Simulation summary

splitting of CCHCHCHCH(C)O* into co-products CHCHCHC* and CCHO* on the (10-11) face of ruthenium / RPBE//rev-vdW-DF2 (remark: not checked against measurements) / reaction energy at infinite separation of the adsorbed species: -0.86 eV
the reaction AlH3Cl* → AlH3* + Cl* on Al-terminated Al3Ti(110) / rev-vdW-DF2 (remark: this method puts whole depositions too far uphill) / reaction energy at infinite separation of the adsorbed species: 0.15 eV